C4H8MnN2O6 (space group C2/c) by r2SCAN+U+rVV10 -> energy above the convex hull 125 meV/atom, crystallographic density D_x 1.91 g/cc